Calculated properties

## an As dangling bond (backed by three Ga) with added F near the interface of HfO2 on GaAs(110), 1.1 Å into the GaAs from interface 2, the lower (110) face of GaAs against HfO2
TASK results
remark: one site in one model; a lower structure may be missing; the passivant doesn't stay bonded at the defect; the defect moves or rebonds away from this site; its depth differs with its charge; the same calculation in HSE06 missed its lab check
trap energy ET − EV for the -1/-2 transition, with respect to the GaAs valence band: 0.28 eV

## phosphorus vacancy in the vicinity of the interface between a pseudomorphic In0.5Ga0.5P layer and GaAs(001), 3.5 Å into the In0.5Ga0.5P from interface 1, at a site bonded to 2 Ga + 2 In
HISS results
remark: one site in one model; includes a wider rearrangement of the stack; not converged with the cell's size; the same calculation in HSE06 missed its lab check
trap energy ET − EV for the -1/-3 transition, with respect to the GaAs valence band: 1.53 eV